## tetragonal perovskite barium metatitanate, +2% biaxial strain in the (001) plane, other dimensions held
PBE results
remark: doubtful
energy relative to the unstrained cell: 11.10 meV/atom

## W<sub>3</sub>Mo<sub>2</sub> (Fmmm), -2% biaxial strain in the (001) plane
PBE results
remark: doubtful
energy relative to the unstrained cell: 21.46 meV/atom

## WMo (Cmme), +2% biaxial strain in the (100) plane
CHGNet 0.3.0 (machine-learned potential) results
energy relative to the unstrained cell: 9.946 meV/atom
mean in-plane stress, positive in tension: 4.571 GPa

## InGaAl2N4 (Cm), -1.6% equibiaxial strain in (001)
PET-OMAD-S+D3(BJ) (machine-learned potential) results
energy relative to the unstrained cell: 5.947 meV/atom
mean in-plane stress, positive in tension: -5.190 GPa

## B2 CuPd, +2% biaxial strain in the (001) plane, other dimensions held
SevenNet-0 (machine-learned potential) results
energy relative to the unstrained cell: 9.666 meV/atom
mean in-plane stress, positive in tension: 5.379 GPa

## ZrTiSi<sub>2</sub> (Pmc2<sub>1</sub>), +2% uniaxial strain along [001]
PET-OMat-S (machine-learned potential) results
energy relative to the unstrained cell: 3.132 meV/atom
uniaxial stress, positive in tension: 3.039 GPa

## T-phase silver metaniobate, -1% biaxial strain in the (001) plane
PBEsol results
energy relative to the unstrained cell: 2.993 meV/atom
mean in-plane stress, positive in tension: -3.672 GPa

## TlTaS<sub>3</sub> (Pnma), +0.75% uniaxial strain along [100]
r²SCAN results
energy relative to the unstrained cell: 0.060 meV/atom
uniaxial stress, positive in tension: 0.141 GPa

## InGaPSb (P3m1), -1.2% biaxial strain in the (0001) plane
PBE results
energy relative to the unstrained cell: 3.209 meV/atom
mean in-plane stress, positive in tension: -1.507 GPa

## Mg<sub>2</sub>Zn<sub>3</sub>S<sub>5</sub> (R3m), -3% biaxial strain in the (0001) plane
PET-MAD-S 1.6+D3(BJ) (machine-learned potential) results
energy relative to the unstrained cell: 16.46 meV/atom
mean in-plane stress, positive in tension: -4.409 GPa

## EuGeN2 (P3m1), +2.4% uniaxial strain along [1-100]
MACE-MPA-0 (machine-learned potential) results
remark: doubtful: it relaxed to a cell whose proportions differ from the given one's by over 8%
energy relative to the unstrained cell: 1.953 meV/atom
uniaxial stress, positive in tension: 1.439 GPa

## GeSi3 (P-4m2), +3% biaxial strain in the (100) plane
PBEsol results
energy relative to the unstrained cell: 21.89 meV/atom
mean in-plane stress, positive in tension: 5.431 GPa

## Pb2TeS (R-3m), +2% uniaxial strain along [11-20]
WC results
remark: doubtful: it includes the strain energy of another functional's geometry
energy relative to the unstrained cell: 1.475 meV/atom

## germanium(IV) oxide (C2/c), +0.5% biaxial strain in the (001) plane
PET-OMAD-S (machine-learned potential) results
energy relative to the unstrained cell: 0.168 meV/atom
mean in-plane stress, positive in tension: 0.330 GPa

## Al4Te2SeS (Pm), +1% biaxial strain in the (100) plane, other dimensions held
PET-OMat-S (machine-learned potential) results
energy relative to the unstrained cell: 1.151 meV/atom
mean in-plane stress, positive in tension: 0.619 GPa

## NiSc (Pm-3m), +3% biaxial strain in the (001) plane
MACE-MPA-0 (machine-learned potential) results
energy relative to the unstrained cell: 17.65 meV/atom
mean in-plane stress, positive in tension: 5.726 GPa